Calculated properties

Calculations on the protonolysis reaction MoCl4 + CH3CH(CH3)OH → Mo(CH3CH(CH3)O)Cl3 + HCl in the gas phase with r²SCAN-D4//ωB97X-D3(BJ) (remark: the same calculation in ωB97M-V missed its lab check on transition metals' reaction enthalpies) yield a ΔH_rxn at 298 K of 4.4 kJ/mol. With RPBE + Boltzmann transport, we obtain for AuCu3-type ScGa3 (remark: the same calculation in r2SCAN missed its lab check) an electron mean free path at 295 K, ρλ/ρph of 6.46 nm and a current-weighted electron mean free path at 295 K of 7.22 nm. With ωB97M-V/C-PCM//B3LYP-D4, we obtain for aq. H2O2 oxidation of In(OH)2(H2O)-PH2 (In-P bond, InP cluster model) (with 3 extra water molecules treated explicitly, 1 mol L⁻¹ etchant, oxidation via a multistep mechanism) (remark: this method missed its lab check; in ωB97M-V/SMD it lies below a neighboring minimum, so is no barrier from that side; includes the metal's uptake of water; the metal may hold too few waters) a Gibbs energy ΔG at 25 °C of transition state 2 (2 hydrogen transfers) referenced to infinitely separated reactants of -295.0 kJ/mol. Calculations on a Ga atom (with a share of the trapped electrons; neighbours O at 1.90, 1.91 and 1.99 Å; nearest metal In at 2.60 Å; 4.14 Å from the defect) at interstitial H (charge -1; as a hydroxyl; nearest metals In at 2.4 Å, In at 2.5 Å, In at 2.6 Å, Ga at 2.8 Å and In at 3.1 Å) in amorphous In-Ga oxide (In:Ga = 2:1) with HSE06 on r²SCAN geometries (remark: such values missed their lab check; a learned potential made the glass; the structure isn't a minimum in HSE06; it may ionize in a larger cell; metals trap two of the electrons, and in HSE06 such forms are almost never as stable as charge +1) yield a gallium-71 quadrupolar coupling C_Q of 22.5 MHz and an EFG asymmetry parameter η of 0.72. With PBE0-D3(BJ), we obtain for the gas-phase reaction Ir(hfac)(chd) → Ir(hfac) + chd (chd: 1,3-cyclohexadiene, hfac: hexafluoroacetylacetonato) (remark: not checked against measurements) a BDE at 298 K of 418.6 kJ/mol and a ΔS_rxn at 298 K and 1 bar of 196 J/(mol K). With rev-vdW-DF2//r²SCAN+rVV10, we obtain for the reaction Si-H* + RuCp2 → Si-Ru(C5H5)* + CpH (RuCp2 = bis(cyclopentadienyl)ruthenium) on SiC (4H polytype, (0001) surface, one H bound to each top Si) (supercell area of 0.98 nm²) (remark: not checked against measurements; on the hexagonally stacked one of this polytype's two terraces) a reaction energy from the separated reactants to the separated products of 1.54 eV. With ωB97M-V//ωB97X-D3(BJ), we obtain for the gas-phase dissociative electron attachment e⁻ + CoCp(CNMe) → CoCp⁻ + CNMe (CNMe: methyl isocyanide) (remark: not checked against measurements; a structure keeps a stray imaginary mode) an Eth (thermochemical, 0 K) of 1.18 eV. Calculations on gaseous RuI2(CO)3 (name: tricarbonyldiiodoruthenium) with ωB97X-D3(BJ) yield a Hirshfeld charge q(Ru) of 0.28 e, a Hirshfeld charge on each I atom of -0.21 e, a minimum Hirshfeld charge on a single CO ligand of 0.01 e and a most positive Hirshfeld charge on a single CO ligand of 0.07 e.